First-principles data

ordered Ge$_{0.5}$Si$_{0.5}$C (P-6m2, #187), uniaxial [1-100] strain of +1%; rev-vdW-DF2 (remark: without LO-TO splitting); highest optical phonon frequency at Γ: 900 cm-1
ordered Rb$_{0.5}$K$_{0.5}$TlAg$_2$Te$_2$ (C2/m, #12); SevenNet-l3i5 (machine-learned potential) (remark: without LO-TO splitting); highest optical phonon frequency at Γ: 137 cm-1
ordered Al$_{0.5}$Ga$_{0.5}$N (P3m1, #156), superlattice with a 3 + 3 repeat; PET-OMat-S+D3(BJ) (machine-learned potential); lattice thermal conductivity (κ$_{xx}$ + κ$_{yy}$ + κ$_{zz}$)/3 at room temperature: 130.2 W/mK; lattice thermal conductivity κ$_⊥$ (normal to c) at room temperature: 158.0 W/mK; lattice thermal conductivity in the c direction at room temperature: 74.51 W/mK; directionally averaged lattice thermal conductivity at room temperature without isotope scattering: 141.4 W/mK
BaSr$_2$LaO$_4$ (Cm, #8); MACE-MPA-0 (machine-learned potential); B$_0$: 68 GPa